Simulation summary

| compound | space group | system | method | remark | result |
|---|---|---|---|---|---|
| AlVC2 | P63mc | (11-20) surface, 8.2 Å film | PET-OMat-S (machine-learned potential) | - | specific surface energy 1.94 J/m² |
| monoclinic N6 Sc5 Y1 | P2/m, #10 | - | DFT (PBE) | - | V/N 12.1 Å³ per atom |
| orthorhombic Al1 Ni2 Sb1 | Pmm2, #25 | - | PET-OMat-S (machine-learned potential) | - | V/N 14.9 Å³ per atom |
| monoclinic Ba2 Bi1 O6 Pb1 | C2/m, #12 | - | r2SCAN meta-GGA | - | ρ 8.047 g/cc; average nearest-neighbor distance 2.288 Å; lattice parameter a 10.60 Å; b 6.113 Å; length of lattice vector c 6.155 Å; conventional-cell β 125.5 deg |
| monoclinic Al9 Ta2 Ti1 | C2/m, #12 | - | PET-OMAD-S (machine-learned potential) | - | G_Hill 85.89 GPa; polycrystalline Young's modulus (Hill) 206.5 GPa; highest phonon frequency at q = 0 for the cell used in the calculation 345.3 cm⁻¹; ν (Hill average) 0.202; polycrystalline longitudinal sound velocity 6.297 km/s; v_t (polycrystal) 3.848 km/s |
| tetragonal Mo1 O6 W1 | P4cc, #103 | - | DFT (PBE) | - | lattice parameter a 5.266 Å; length of lattice vector c 8.160 Å |
| PbFCl-type SrFI | - | - | LAK | - | calculated electronic band gap 4.98 eV |
| CaC2-type lanthanum dicarbide | - | (110) surface plane, 8.3 Å thick film | optB88-vdW | doubtful: it includes the strain energy of another functional's geometry | specific surface energy 0.86 J/m² |